The (110) surface plane of HfTi$_2$N$_2$O (space group I4mm) (film 6.5 angstroms in thickness) was studied in PBE, where its vacuum work function equals 2.27 eV. The (100) surface plane of Ru$_2$CSi (space group P2$_1$) (film 8.8 angstroms in thickness) was studied in PBEsol, where its vacuum work function equals 4.41 eV. The (11$\bar{2}$0) surface plane of hexagonal molybdenum phosphide (film 4.9 angstroms in thickness) was studied in PBE, where its vacuum work function equals 4.75 eV. The (0001) surface plane of hcp lutetium (film 16.1 angstroms in thickness) was studied in r2SCAN+SOC, where its vacuum work function equals 3.48 eV. In the lab, Lu (hcp, P63/mmc) shows a work function of 3.3 eV. Within PBEsol, the (100) surface plane of TaAsP (space group C2/m) (film 15.9 angstroms in thickness) is found to have a vacuum work function of 4.76 eV. The (100) surface of FeCoPd (space group I4mm) (5.8 Å film) was studied in PBEsol, where its vacuum work function equals 4.69 eV. The (11$\bar{2}$0) surface plane of TiTaCN (space group R3m) (film 9.2 angstroms in thickness) was studied in PBEsol, where its vacuum work function equals 3.69 eV. Within PBE, the (110) surface of V2ZnAl (space group P4/mmm) (7.3 Å film) is found to have a vacuum work function of 3.68 eV. The (100) surface plane of SrSnP (space group P4/nmm) (film 10.8 angstroms in thickness) was studied in LDA, where its vacuum work function equals 3.38 eV. Within PBEsol, As substituting for S (site 1 of 2) in a sheet of Hf3S5Se (5% As) is found to have a vacuum work function of 6.06 eV. Within PBEsol, the (100) surface plane of GaAl$_5$ (space group C2/m) (film 12.0 angstroms in thickness) is found to have a vacuum work function of 4.25 eV. The (111) surface plane of Mg$_3$Cd (space group Pm$\bar{3}$m) (film 5.0 angstroms in thickness) was studied in PBE, where its vacuum work function equals 3.82 eV.